ordered Mg0.375Zn0.625O (space group Pm), Pm-type order, 54% pairs of dissimilar atoms / LDA / energy per atom referenced to the Pm-ordered phase with 46% unlike pairs: -1.251 meV per atom